According to r²SCAN, Au on Si's site next to Ge on Si's site in diamond cubic Si (space group Fd-3m) (net spin 3 μB at charge 0 and 2 μB at charge -1, in a metastable form at charge -1) (remark: the spin is unsure; the pair isn't bound at some charges; such values missed their lab check) has a FWHM at 0 K of the luminescence from hole capture by a centre of charge -1 of 0.10 eV.
At the DD-r2SCAN level, a mercury-on-titanium substitution (HgTi) in tetragonal strontium titanate (space group I4/mcm, no. 140) (total magnetic moment 0 μB for q = 0 and 1 μB for q = -1, metastable configuration at q = 0) (remark: one charge is never the lowest (negative U); depends on the cell's size; may include a distortion of the host itself; such values missed their lab check) shows a full width at half maximum of the emission band at 0 K for electron capture at charge 0 of 0.60 eV.
At the HSE level, a complex of a carbon-on-silicon substitution and a missing nitrogen atom (CSi–VN) in beta-silicon nitride (on N bonded to 3 Si at 1.73 Å on average, magnetization 0 μB per cell at charge +1 and 1 μB per cell at charge 0) (remark: such values missed their lab check) shows a full width at half maximum of the emission band at 0 K for electron capture at charge +1 of 0.55 eV and a FWHM at 0 K of the luminescence from hole capture by a centre of charge 0 of 0.78 eV.
According to HSE, S on O's site in HfZrO4 (space group Pc) (on the O site with 2 Hf + 1 Zr neighbours at a mean 2.11 Å, net spin 1 μB at charge +1 and 0 μB at charge 0) (remark: one charge is never the lowest (negative U); the host also self-traps holes; such values missed their lab check) has a FWHM at 0 K of the luminescence from hole capture by a centre of charge 0 of 0.45 eV.
At the DD-r2SCAN level, a complex of a tin-on-gallium substitution and a missing indium atom (SnGa–VIn) in monoclinic InGaZnO4 (IGZO) (space group P2/m, no. 10) (cation-ordered structure, In site coordinated by 6 O, average distance 2.19 Å, total magnetic moment 2 μB for q = 0 and 1 μB for q = -1) (remark: one charge is never the lowest (negative U); the same atoms are lower as another defect; such values missed their lab check) shows a full width at half maximum of the emission band at 0 K for electron capture at charge 0 of 0.52 eV.
According to HISS, an aluminum-on-carbon substitution (AlC) in 4H-silicon carbide (at a cubic (k) C lattice site, total spin moment 0 μB in the +5 charge state and 1 μB in the +4 charge state) (remark: it has rearranged away from the named sites; an unsure charge correction; such values missed their lab check) has a full width at half maximum of the emission band at 0 K for electron capture at charge +5 of 0.42 eV.
At the HSE level, As on Ge's site next to a vacancy of Ge in diamond-cubic Ge (space group Fd-3m) (net spin 0 μB at charge -1 and 1 μB at charge -2) (remark: the spin is unsure; depends on the cell's size; such values missed their lab check) shows a full width at half maximum of the emission band at 0 K for electron capture at charge -1 of 0.07 eV and a FWHM at 0 K of the luminescence from hole capture by a centre of charge -2 of 0.04 eV.
According to HISS, Pt on Mg's site in MgO (space group Fm-3m) (net spin 0 μB at charge +2 and 1 μB at charge +1) (remark: such values missed their lab check) has a FWHM at 0 K of the luminescence from hole capture by a centre of charge +1 of 0.81 eV.
At the HSE level, C on O's site next to Sn on Hf's site in monoclinic HfO2 (space group P21/c) (on the O site with 3 Hf neighbours at a mean 2.08 Å, net spin 0 μB at charge +2 and 1 μB at charge +1, in a metastable form at charge +1) (remark: it has rearranged away from the named sites; one charge is never the lowest (negative U); the host also self-traps holes; such values missed their lab check) shows a FWHM at 0 K of the luminescence from hole capture by a centre of charge +1 of 0.48 eV.
At the HISS level, a bismuth-on-boron substitution (BiB) in cubic boron arsenide (space group F-43m, no. 216) (overall spin moment 1 μB when the defect charge is +1, 0 μB when it is 0) (remark: such values missed their lab check) shows a FWHM at 0 K of the luminescence from hole capture by a centre of charge 0 of 0.13 eV.
At the HISS level, a complex of a nitrogen-on-oxygen substitution and interstitial hydrogen (N_O–H_i) in bixbyite indium oxide (total magnetic moment 1 μB for q = +1 and 0 μB for q = 0, metastable configuration at q = +1) (remark: one charge is never the lowest (negative U); such values missed their lab check) shows a full width at half maximum of the emission band at 0 K for electron capture at charge +1 of 0.52 eV.
At the r²SCAN level, a rhenium-on-indium substitution (ReIn) in InP (indium phosphide) (overall spin moment 2 μB when the defect charge is +2, 1 μB when it is +1) (remark: such values missed their lab check) shows a full width at half maximum of the emission band at 0 K for electron capture at charge +2 of 0.11 eV.
At the DD-r2SCAN level, a carbon-on-oxygen substitution (CO) in hexagonal lanthanum oxide (space group P-3m1, no. 164) (total magnetic moment 1 μB for q = +3 and 2 μB for q = +2, metastable configuration at q = +3) (remark: one charge is never the lowest (negative U); such values missed their lab check) shows a full width at half maximum of the emission band at 0 K for electron capture at charge +3 of 0.50 eV.
At the HISS level, an iron-on-zirconium substitution (FeZr) in m-zirconia (overall spin moment 5 μB when the defect charge is -1, 4 μB when it is -2) (remark: the host also self-traps holes; such values missed their lab check) shows a FWHM at 0 K of the luminescence from hole capture by a centre of charge -2 of 0.58 eV.
At the DD-r2SCAN level, a complex of an aluminum-on-gallium substitution and a missing nitrogen atom (AlGa–VN) in GaN (gallium nitride) (overall spin moment 1 μB when the defect charge is +2, 0 μB when it is +1) (remark: one charge is never the lowest (negative U); the pair isn't bound at some charges; such values missed their lab check) shows a full width at half maximum of the emission band at 0 K for electron capture at charge +2 of 0.43 eV.
At the DD-r2SCAN level, a nitrogen-on-oxygen substitution (NO) in rutile germanium dioxide (space group P42/mnm, no. 136) (overall spin moment 1 μB when the defect charge is 0, 0 μB when it is -1) (remark: such values missed their lab check) shows a FWHM at 0 K of the luminescence from hole capture by a centre of charge -1 of 0.65 eV.